Computed values

Pr6Dy9H4O15F11 in Cm, Ca on Dy's site by derived from HSE06, and from the study of a defect (r2SCAN, against HSE06's band edges) (remark: 4f levels left out) -> energy separation between the dopant's acceptor level and the closer band edge 2.68 eV
BaGeSi5N8 in Pmn21, #31, substitutional B on the Si site (B_Si) by derived from HSE06, and from the study of a defect (r2SCAN, against HSE06's band edges) -> energy separation between the dopant's acceptor level and the closer band edge 1.63 eV
LaBaHOF2 in P4/nmm, #129, substitutional K on the Ba site (K_Ba) by derived from HSE06, and from the study of a defect (r2SCAN+rVV10, against HSE06's band edges) -> energy separation between the dopant's acceptor level and the closer band edge 1.67 eV
Bi3Sr8SbO18 in P-1, #2, substitutional Na on the Sr site (Na_Sr) by derived from HSE06, and from the study of a defect (r2SCAN, against HSE06's band edges) -> energy separation between the dopant's acceptor level and the closer band edge 0.91 eV
Sr2GeO4 in I4/mmm, #139, substitutional Na on the Sr site (Na_Sr) by derived from HSE06, and from the study of a defect (r2SCAN, against HSE06's band edges, with one trapped carrier's self-interaction removed) -> energy separation between the dopant's acceptor level and the closer band edge 0.84 eV
GaLiGe2N4 in I-4, #82, substitutional Al on the Ge site (Al_Ge) by derived from HSE06, and from the study of a defect (r2SCAN, against HSE06's band edges, with one trapped carrier's self-interaction removed) -> energy separation between the dopant's acceptor level and the closer band edge 1.13 eV
Mg3B2N4 in Ccce, #68, substitutional Li on the Mg site (Li_Mg) by derived from HSE06, and from the study of a defect (r2SCAN, against HSE06's band edges, with one trapped carrier's self-interaction removed) -> energy separation between the dopant's acceptor level and the closer band edge 1.85 eV
ScIrS3 in R-3, Mg on Sc's site by derived from HSE06 and from a hydrogen-like model (on r2SCAN's band mass) -> energy separation between the dopant's acceptor level and the closer band edge 0.03 eV
AlAgGe2S4 in P21/c, #14, substitutional Ga on the Ge site (Ga_Ge) by derived from HSE06, and from the study of a defect (r2SCAN+rVV10, against HSE06's band edges) -> energy separation between the dopant's acceptor level and the closer band edge 1.25 eV
PbMg4Zn14Sn3Te2O32 in C2, Li on Zn's site by derived from HSE06, and from the study of a defect (r2SCAN, against HSE06's band edges, with one trapped carrier's self-interaction removed) -> energy separation between the dopant's acceptor level and the closer band edge 1.12 eV
delafossite AlAgO2 in R-3m, #166, substitutional Be on the Al site (Be_Al) by derived from HSE06 and from a hydrogen-like model (on r2SCAN's band mass) -> energy separation between the dopant's acceptor level and the closer band edge 0.15 eV
Y6Dy9H4O15F11 in Cm, #8, substitutional Ca on the Dy site (Ca_Dy) by derived from HSE06, and from the study of a defect (r2SCAN, against HSE06's band edges) (remark: 4f levels left out) -> energy separation between the dopant's acceptor level and the closer band edge 2.35 eV
Ta2Cs3As4O12Cl in C2/m, #12, substitutional Ge on the As site (Ge_As) by derived from HSE06, and from the study of a defect (r2SCAN, against HSE06's band edges) -> energy separation between the dopant's acceptor level and the closer band edge 1.93 eV
LaYTiO5 in Pnma, Al on Ti's site by derived from HSE06, and from the study of a defect (r2SCAN, against HSE06's band edges) -> energy separation between the dopant's acceptor level and the closer band edge 1.15 eV
CuGaSiTe4 in I-4, Sb on Te's site by derived from HSE06, and from the study of a defect (r2SCAN, against HSE06's band edges) -> energy separation between the dopant's acceptor level and the closer band edge 0.49 eV
CsSbSe2 in P-1, #2, substitutional Sn on the Sb site (Sn_Sb) by derived from HSE06, and from the study of a defect (r2SCAN+rVV10, against HSE06's band edges, with one trapped carrier's self-interaction removed) -> energy separation between the dopant's acceptor level and the closer band edge 1.07 eV
BiAs3O6 in P21, #4, substitutional Ge on the As site (Ge_As) by derived from HSE06, and from the study of a defect (r2SCAN+rVV10, against HSE06's band edges) -> energy separation between the dopant's acceptor level and the closer band edge 1.83 eV
ordered Sn0.25Ge0.75Se2O6 in R-3, #148, substitutional As on the Se site (As_Se) by derived from HSE06, and from the study of a defect (r2SCAN+rVV10, against HSE06's band edges, with one trapped carrier's self-interaction removed) -> energy separation between the dopant's acceptor level and the closer band edge 2.52 eV
SrB5C2N2H3 in Pc, #7, substitutional Be on the B site (Be_B) by derived from HSE06, and from the study of a defect (r2SCAN, against HSE06's band edges) -> energy separation between the dopant's acceptor level and the closer band edge 1.11 eV
B2CS in I-42d, Be on B's site by derived from HSE06 and from a hydrogen-like model (on r2SCAN's band mass) -> energy separation between the dopant's acceptor level and the closer band edge 0.07 eV
Sc2Sn3Br12 in R3c, In on Sn's site by derived from HSE06, and from the study of a defect (r2SCAN+rVV10, against HSE06's band edges) -> energy separation between the dopant's acceptor level and the closer band edge 1.52 eV
La6WO12 in R-3, Ca on La's site by derived from HSE06, and from the study of a defect (r2SCAN, against HSE06's band edges, with one trapped carrier's self-interaction removed) -> energy separation between the dopant's acceptor level and the closer band edge 1.06 eV
Al25Y2N27 in F222, #22, substitutional Be on the Al site (Be_Al) by derived from HSE06, and from the study of a defect (r2SCAN, against HSE06's band edges) -> energy separation between the dopant's acceptor level and the closer band edge 1.82 eV
ZrBeI6 in Cm, #8, substitutional Li on the Be site (Li_Be) by derived from HSE06, and from the study of a defect (r2SCAN+rVV10, against HSE06's band edges, with one trapped carrier's self-interaction removed) -> energy separation between the dopant's acceptor level and the closer band edge 0.65 eV
MgBa2H6 in R-3m, #166, substitutional Cs on the Ba site (Cs_Ba) by derived from HSE06, and from the study of a defect (r2SCAN+rVV10, against HSE06's band edges) -> energy separation between the dopant's acceptor level and the closer band edge 1.71 eV
Zn6K2O7 in P42/mnm, #136, substitutional Li on the Zn site (Li_Zn) by derived from HSE06, and from the study of a defect (r2SCAN+rVV10, against HSE06's band edges, with one trapped carrier's self-interaction removed) -> energy separation between the dopant's acceptor level and the closer band edge 1.14 eV
PbMg2O4 in Fd-3m, Li on Mg's site by derived from HSE06, and from the study of a defect (r2SCAN, against HSE06's band edges, with one trapped carrier's self-interaction removed) -> energy separation between the dopant's acceptor level and the closer band edge 0.97 eV
Ca12Ga8Al3Si12AsN36 in P1, B on Si's site by derived from HSE06, and from the study of a defect (r2SCAN, against HSE06's band edges) -> energy separation between the dopant's acceptor level and the closer band edge 1.55 eV
weberite-type TaLa3O7, substitutional Ca on the La site (Ca_La) by derived from HSE06, and from the study of a defect (r2SCAN, against HSE06's band edges) -> energy separation between the dopant's acceptor level and the closer band edge 0.96 eV
BiAsO3 in P-1, Ge on As's site by derived from HSE06, and from the study of a defect (r2SCAN, against HSE06's band edges) -> energy separation between the dopant's acceptor level and the closer band edge 1.28 eV
Rb12Zn17GeS24 in C2, Li on Zn's site by derived from HSE06, and from the study of a defect (r2SCAN, against HSE06's band edges, with one trapped carrier's self-interaction removed) -> energy separation between the dopant's acceptor level and the closer band edge 1.26 eV
ordered Cd0.2Zn0.8Te in P3m1, #156, substitutional Li on the Zn site (Li_Zn) by derived from HSE06, and from the study of a defect (r2SCAN+rVV10, against HSE06's band edges) -> energy separation between the dopant's acceptor level and the closer band edge 0.19 eV